Computed values

YScAlInN4 (P2/m) by r2SCAN (remark: doubtful) => mean electron mass 0.51 m_e
CuLaCa2 (P4mm, no. 99), neutral vacancy on the Ca sublattice (13-fold site), 32-atom host supercell by PBEsol => mean outward shift of the defect site's first shell of neighbours -0.043 Å, largest shift of a host atom 1.063 Å
Sc4C2F (R-3m), neutral Sc vacancy (6-fold site), 28-atom cell by r2SCAN => density of states within about 0.4 eV of the Fermi level 0.434 states/eV per atom
InGa4N5 (Imm2), C substituting for N (next to 2 Ga and 2 In), 1 in 15 by r2SCAN => substitution energy 3.2 eV
MnGa6 (Cmcm), Li substituting for Ga (site 2 of 3), 1 in 24 by r2SCAN (remark: doubtful) => density of states within about 0.4 eV of the Fermi level 0.350 states/eV per atom, spin polarisation near the Fermi level 0.79 %, net spin moment of the cell 0.416 μB, largest spin moment on one atom 3.066 μB
Zn2GeSe4 (I-42d, no. 122) by PBEsol => mean electron mass 0.31 m_e
GaIn2Al3P4As2 (Cm, no. 8) by MVS (remark: doubtful) => mean electron mass 0.35 m_e
V3Ru4Zn (R-3m), (11-20) surface, 10.5 Å film by HSE06 => density of states within about 0.2 eV of the Fermi level 0.370 states/eV per atom
PdIrRu (P3m1, no. 156) by HSE06 => density of states within about 0.2 eV of the Fermi level 0.798 states/eV per atom
Mo5B3 (Fmmm, no. 69), C-for-B substitution (10-fold site), 1/12 substitution by HSE06 => density of states within about 0.4 eV of the Fermi level 0.422 states/eV per atom
monoclinic Y2O3 (C2/m), Ge substituting for O (site 3 of 5), 1 in 27 by HSE06 => substitution energy 10.1 eV
PtSbS (P2_13, no. 198), neutral vacancy on the Pt sublattice, 24-atom host supercell by PBEsol => density of states within about 0.4 eV of the Fermi level 0.343 states/eV per atom
Sn2Ru3Sc(10-10) slab (P-3m1, no. 164), 11.7 Å thin film by BLYP => density of states within about 0.2 eV of the Fermi level 0.610 states/eV per atom
V2Ta2SrO11 (Cm, no. 8), Re-for-Ta substitution (site 2 of 2), 1/4 substitution by HISS (remark: doubtful) => theoretical widest gap near the Fermi level 1.789 eV
YLaNa2Te4 (P2/m, no. 10) by HSE06 => theoretical band gap 1.9 eV
AgRb2PS4(001) slab (P-1, no. 2), 10.1 Å thin film by HSEsol => ionization energy 4.7 eV
Al2Pt2MgCa(10-10) slab (P-3m1, no. 164), 3.8 Å thin film by r2SCAN => density of states within about 0.2 eV of the Fermi level 0.500 states/eV per atom
In3AuRh2Y3 (P31m, no. 157), neutral antisite Au on the Rh sublattice, 27-atom supercell, elemental reference states by r2SCAN => defect formation energy -0.3 eV
Fr3HBr2 (P-3m1, no. 164) by r2SCAN (remark: doubtful) => hole mass (harmonic mean over directions) 7.169 m_e
chalcopyrite InCuS2 (I-42d, no. 122), Mo-for-Cu substitution, x_Mo = 25% by LDA => theoretical gap between filled and empty levels 0.000 eV
Al4NbZr (F-43m, no. 216), neutral vacancy on the Nb sublattice, 24-atom supercell, elemental reference states by optB88-vdW (remark: doubtful: it includes the strain energy of another functional's geometry) => defect formation energy 2.5 eV
Co2Ni3 (C2/m) by r2SCAN => density 9.203 g/cm³, mean distance to the nearest neighbour 2.440 Å, lattice constant a 7.646 Å, lattice constant b 3.534 Å, lattice constant c 5.390 Å, β of the conventional cell 133.2 °; vs measured: Co0.4Ni0.6 (alloy, Fm-3m): density 9 g/cm³ (film, electrodeposited)
Ni2PtCo3Fe6 (Imm2, no. 44), neutral antisite Pt on the Co sublattice (site 3 of 3), 36-atom supercell, elemental reference states by r2SCAN (remark: doubtful: it includes the strain energy of another functional's geometry) => defect formation energy -0.3 eV
Al2PdPtLa(100) slab (P4/nmm, no. 129), 4.4 Å thin film by optB88-vdW (remark: doubtful) => density of states within about 0.2 eV of the Fermi level 0.521 states/eV per atom